r²SCAN gives LaPt2CuGa2 (space group Cmmm) an asymmetry parameter of the electric field gradient at La of 0.26, a principal EFG component Vzz at the Pt site of -4.85 ×10²¹ V/m² and an asymmetry parameter of the electric field gradient at Pt of 0.19.

r²SCAN predicts that Au5Ba2In3 (space group P-4m2) has an asymmetry parameter of the electric field gradient at Ba of 0.08.

r²SCAN+rVV10 gives the 119Sn Mössbauer effect in Ag6SnTe4 (space group Fmm2) an asymmetry parameter of the electric field gradient at Sn of 0.39.

r²SCAN predicts that GePt2Sr2 (space group C2/c) has an asymmetry parameter of the electric field gradient at Ge of 0.43.

r²SCAN predicts that Pt5RuZr2 (space group Pbam) has an asymmetry parameter of the electric field gradient at Zr of 0.58, a principal EFG component Vzz at the Ru site of -3.44 ×10²¹ V/m² and an asymmetry parameter of the electric field gradient at Ru of 0.01.

r²SCAN gives IrTaTiV (space group Pmmm) an asymmetry parameter of the electric field gradient at Ta of 0.03.

r²SCAN+rVV10 gives AuBa6Pt2 (space group P-31m) an asymmetry parameter of the electric field gradient at Ba of 0.33, a principal EFG component Vzz at the Au site of -1.44 ×10²¹ V/m² and an asymmetry parameter of the electric field gradient at Au of 0.00.

r²SCAN predicts that Au4GaHf (space group Cmmm) has an asymmetry parameter of the electric field gradient at Hf of 0.10.

r²SCAN predicts that Y3GaN (space group Cmcm) has an asymmetry parameter of the electric field gradient at Ga of 0.23 and an asymmetry parameter of the electric field gradient at N of 0.69.

r²SCAN predicts that AgAu6Y2 (space group C2/m) has an asymmetry parameter of the electric field gradient at Ag of 0.11.

r²SCAN gives CoIr4Rh2Ru (space group P2/m) an asymmetry parameter of the electric field gradient at Co of 0.05 and a principal EFG component Vzz at the Ru site of -2.09 ×10²¹ V/m².

r²SCAN gives Fe3Pt3Rh2 (space group Immm) an asymmetry parameter of the electric field gradient at Rh of 0.17.